Calculated properties

1. NbO2 (niobium dioxide) in I4_1/amd: LDA (VWN) (remark: doubtful: it includes the strain energy of another functional's geometry) total-energy difference E − E_I41/a 16.31 meV/atom
2. HgWO4 (mercury tungstate) in Cmcm: LDA (remark: doubtful: it includes the strain energy of another functional's geometry) total-energy difference E − E_I41/a -4.88 meV/atom